Calculated properties

compound, case, functional, remark, bond dissociation energy at 0 K [eV]
removal of one fluorine atom from an isolated CrOF molecule to leave CrO, -, ωB97M-V//ωB97X-D3(BJ), not checked against measurements, 5.59
gas-phase dissociation GeMe → Ge + CH3, -, CCSD(T)//ωB97X-D3(BJ), not checked against measurements; an atom's spin-orbit lowering may be too small, 2.56
gas-phase dissociation Ti(OMe)3 → Ti(OMe)2 + OCH3, -, PBE0-D3(BJ)//ωB97X-D3(BJ), not checked against measurements, 4.44
removal of one bromine atom from an isolated CuBr2 molecule to leave CuBr, -, CCSD(T)//ωB97X-D3(BJ), not checked against measurements, 1.98
the gas-phase dissociation AlCl(OSiMe3) → AlCl + OSiMe3, -, CCSD(T)//ωB97X-D3(BJ), not checked against measurements, 3.74
removal of one chlorine atom from an isolated TaHCl2 molecule to leave TaHCl, -, B2GP-PLYP-D3(BJ)//ωB97X-D3(BJ), not checked against measurements; a ground state's spin is unsure, 5.33
gas-phase dissociation SnH3(SMe) → SnH2(SMe) + H, -, ωB97M-V//ωB97X-D3(BJ), not checked against measurements, 3.09
removal of one fluorine atom from an isolated SnFCl2 molecule to leave SnCl2, -, B2GP-PLYP-D3(BJ)//ωB97X-D3(BJ), not checked against measurements, 2.77
fragmentation of CuS into copper and sulfur atoms in the vapor phase, -, r²SCAN-D4//ωB97X-D3(BJ), not checked against measurements, 3.18
gas-phase dissociation ScMe2 → ScMe + CH3, -, B2GP-PLYP-D3(BJ)//ωB97X-D3(BJ), not checked against measurements, 2.56
gas-phase dissociation Ru(MeCp)(dmpd) → Ru(MeCp) + dmpd, "dmpd: 2,4-dimethylpentadienyl", PBE0-D3(BJ)//ωB97X-D3(BJ), not checked against measurements, 5.08
gas-phase dissociation SnMe → Sn + CH3, -, r²SCAN-D4//ωB97X-D3(BJ), not checked against measurements; an atom's spin-orbit lowering may be too small, 2.11